Computed values

[r2SCAN] Nb₆PtAl (Pm-3): energy of formation = -0.4 eV/atom
[r2SCAN] Cs2NaAsF6 (Fm-3m): mean electron mass = 2.10 m_e
[r2SCAN] ZnGa5Al (P4/mmm): electrons per atom (filled shells, Al 3p) = 1.8, band centre from the Fermi level (filled shells, Al 3p) = -5.05 eV
[r2SCAN] Sr2Ir3PdSn4 (P-4m2): states at the Fermi level per eV per atom of its element (Sr 4d) = 0.52, states at the Fermi level per eV per atom of its element (Ir 5d) = 0.77, states at the Fermi level per eV per atom of its element (Pd 4d) = 0.35, states at the Fermi level per eV per atom of its element (Sn 5s) = 0.063, states at the Fermi level per eV per atom of its element (Sn 5p) = 0.51
[r2SCAN] BaRhInSn (R3m): colour CIELAB (L*) = 74, colour CIELAB (a*) = 2, colour CIELAB (b*) = 16, colour CIELAB (C*) = 16
[r²SCAN+rVV10] Rb₄Tb₃NpS₈ (R-3m): electron mass (in the ab plane) = 0.48 m_e, electron mass (along c) = 0.72 m_e
[r2SCAN] FeNi₂Al₃ (P4/mmm): energy of formation = -0.5 eV/atom
[r2SCAN] YPd₆Au₅ (Cmmm): interband ε2 (3 eV) = 15, interband ε2 (5 eV) = 6.0
[r²SCAN+rVV10] Fr₂H₂Se (C2/c): mean Bader charge (Fr) = 0.75 e, mean Bader charge (H) = -0.02 e, mean Bader charge (Se) = -1.45 e
[HSE06] La6RhO12 (R-3): calculated band gap = 1.5 eV
[r2SCAN] Ca₂Pt₄ZnSb₃ (P-4m2): energy of formation = -0.8 eV/atom
[r²SCAN+rVV10 shifted to the HSE06 gap] KLaMnTe₃ (Cmcm): calculated onset above band gap = 0.31 eV, onset of direct absorption at 10 per μm = 2.76 eV, direct absorption at 589 nm = 0.00 per μm, efficiency of an ideal solar cell 0.5 μm thick by direct absorption = 10.0 %